Computed values

the gas-phase dissociation Ir(iPr-amd)⁻ (rearranged) → Ir + iPr-amd⁻, iPr-amd: N,N'-diisopropylacetamidinato by ωB97M-V//ωB97X-D3(BJ) (remark: not checked against measurements; includes a large, rough spin-orbit shift; a ground state's spin is unsure) -> ΔE of dissociation at 0 K 1.96 eV
the gas-phase dissociation CrO2(OH)⁺ → CrO(OH)⁺ + O by ωB97M-V//ωB97X-D3(BJ) (remark: not checked against measurements; unsure, as CCSD(T) disagrees; the double hybrid and the other functionals disagree) -> ΔE of dissociation at 0 K 2.68 eV
neutral loss of O from rearranged gaseous SiH3O⁺ yielding the fragment ion SiH3⁺, parent molecule: siloxy radical by ωB97M-V//ωB97X-D3(BJ) (remark: not checked against measurements) -> ΔE of dissociation at 0 K 6.50 eV
gas-phase dissociation InMe(NHMe)⁺ → InMe⁺ + NHMe by ωB97M-V//ωB97X-D3(BJ) (remark: not checked against measurements) -> ΔE of dissociation at 0 K 2.57 eV
gas-phase dissociation AlH2(OSiMe3)⁻ → AlH2⁻ + OSiMe3 by ωB97M-V//ωB97X-D3(BJ) (remark: not checked against measurements) -> ΔE of dissociation at 0 K 4.83 eV
gas-phase reaction RuCl(CO)4⁻ → RuCl(CO)3⁻ + CO by ωB97M-V//ωB97X-D3(BJ) (remark: not checked against measurements) -> ΔE of dissociation at 0 K 0.97 eV
the gas-phase dissociation Nb(O)H2⁻ → NbH2 + O⁻ by ωB97M-V//ωB97X-D3(BJ) (remark: not checked against measurements; unsure, as CCSD(T) disagrees) -> ΔE of dissociation at 0 K 7.71 eV
gas-phase dissociation TiCl4(SMe2)⁺ (in loosely held pieces) → TiCl4 + Me2S⁺ by ωB97M-V//ωB97X-D3(BJ) (remark: not checked against measurements) -> ΔE of dissociation at 0 K 0.35 eV
gas-phase reaction ZrCl3(NH2)⁻ → ZrCl3⁻ + NH2 by ωB97M-V//ωB97X-D3(BJ) (remark: not checked against measurements; a ground state's spin is unsure) -> ΔE of dissociation at 0 K 3.92 eV
dissociation of gas-phase Re(O)H⁺ into ReH⁺ and O by ωB97M-V//ωB97X-D3(BJ) (remark: not checked against measurements; includes a large, rough spin-orbit shift; a ground state's spin is unsure) -> ΔE of dissociation at 0 K 5.21 eV
gas-phase dissociation AlMe2(iBu)⁺ → AlMe(iBu) + CH3⁺ by ωB97M-V//ωB97X-D3(BJ) (remark: not checked against measurements) -> ΔE of dissociation at 0 K 5.17 eV
Ru(CO)4⁺ + NH3 dissociation channel of isolated Ru(CO)4(NH3)⁺ by ωB97M-V//ωB97X-D3(BJ) (remark: not checked against measurements; far from the other functionals) -> ΔE of dissociation at 0 K 1.38 eV
dissociation of gas-phase ReO3⁺ into ReO2⁺ and O by ωB97M-V//ωB97X-D3(BJ) (remark: not checked against measurements; a ground state's spin is unsure) -> ΔE of dissociation at 0 K 4.96 eV
the gas-phase dissociation InH3(PMe3)⁻ (in loosely held pieces) → InH2(PMe3)⁻ + H by ωB97M-V//ωB97X-D3(BJ) (remark: not checked against measurements; the ion is at best metastable; a dipole-bound anion wouldn't show in this basis) -> ΔE of dissociation at 0 K 2.15 eV
SiH2(NCO)⁺ → NCO⁺ + SiH2 (gas phase) by ωB97M-V//ωB97X-D3(BJ) (remark: not checked against measurements) -> ΔE of dissociation at 0 K 8.09 eV
the gas-phase dissociation Hf(tBu)(OMe)3⁺ → Hf(tBu)(OMe)2⁺ + OCH3 by ωB97M-V//ωB97X-D3(BJ) (remark: not checked against measurements) -> ΔE of dissociation at 0 K 3.82 eV
gas-phase dissociation ZnCl(NEtMe)⁺ → ZnCl + NEtMe⁺ (rearranged) by ωB97M-V//ωB97X-D3(BJ) (remark: not checked against measurements) -> ΔE of dissociation at 0 K 0.29 eV
dissociation of rearranged HfCl3(OCH2CF3)⁺ into HfCl2(OCH2CF3) and Cl⁺ in the gas phase by ωB97M-V//ωB97X-D3(BJ) (remark: not checked against measurements) -> ΔE of dissociation at 0 K 7.59 eV
gas-phase dissociation TaCl2(OMe)⁻ → TaCl(OMe) + Cl⁻ by ωB97M-V//ωB97X-D3(BJ) (remark: not checked against measurements; a ground state's spin is unsure; spin-contaminated) -> ΔE of dissociation at 0 K 1.87 eV
gas-phase reaction Ga(OSiH3)⁻ → Ga + SiH3O⁻ by ωB97M-V//ωB97X-D3(BJ) (remark: not checked against measurements; more diffuse functions might bind the anion more; the ion is at best metastable) -> ΔE of dissociation at 0 K 1.74 eV
gas-phase dissociation AlF3(C2H4)⁺ (in loosely held pieces) → AlF2(C2H4)⁺ + F by ωB97M-V//ωB97X-D3(BJ) (remark: not checked against measurements) -> ΔE of dissociation at 0 K 3.06 eV
the gas-phase dissociation SiCl3(NiPr2)⁺ → SiCl2(NiPr2) + Cl⁺ by ωB97M-V//ωB97X-D3(BJ) (remark: not checked against measurements) -> ΔE of dissociation at 0 K 9.61 eV
gas-phase dissociation Sn(OH)(acac)⁺ → Sn(OH) + acac⁺ (rearranged), acac: acetylacetonato by ωB97M-V//ωB97X-D3(BJ) (remark: not checked against measurements) -> ΔE of dissociation at 0 K 4.09 eV
the gas-phase dissociation Si(CH2tBu)Cl3⁻ → Si(CH2tBu)Cl2⁻ + Cl by ωB97M-V//ωB97X-D3(BJ) (remark: not checked against measurements) -> ΔE of dissociation at 0 K 2.78 eV
HfCl3⁺ + OH dissociation channel of isolated HfCl3(OH)⁺ by ωB97M-V//ωB97X-D3(BJ) (remark: not checked against measurements) -> ΔE of dissociation at 0 K 2.50 eV
gas-phase dissociation SiH2(thf)⁺ → SiH2⁺ + THF, thf: tetrahydrofuran by ωB97M-V//ωB97X-D3(BJ) (remark: not checked against measurements) -> ΔE of dissociation at 0 K 3.34 eV
anion dissociation (TiClI⁻ → TiCl⁻ + I, gas phase) by ωB97M-V//ωB97X-D3(BJ) (remark: not checked against measurements; a ground state's spin is unsure) -> ΔE of dissociation at 0 K 3.81 eV
gas-phase dissociation WCp(CO)2(NO)⁺ → WCp(CO)2⁺ + NO by ωB97M-V//ωB97X-D3(BJ) (remark: not checked against measurements; far from the other functionals; a ground state's spin is unsure) -> ΔE of dissociation at 0 K 3.10 eV
gas-phase dissociation SiHEt⁺ → SiH⁺ + C2H5 by ωB97M-V//ωB97X-D3(BJ) (remark: not checked against measurements) -> ΔE of dissociation at 0 K 2.67 eV
anion dissociation (GeH3F⁻ → GeH2F⁻ + H, gas phase) by ωB97M-V//ωB97X-D3(BJ) (remark: not checked against measurements; the ion is at best metastable) -> ΔE of dissociation at 0 K 1.08 eV
gas-phase dissociation HfH(iPr)3⁻ → Hf(iPr)3 + H⁻ by ωB97M-V//ωB97X-D3(BJ) (remark: not checked against measurements; the ion is at best metastable) -> ΔE of dissociation at 0 K 2.76 eV
fragmentation pathway [TiCl(NH2)]⁺ → Ti(NH2) + [Cl]⁺ (gas phase) by ωB97M-V//ωB97X-D3(BJ) (remark: not checked against measurements) -> ΔE of dissociation at 0 K 10.90 eV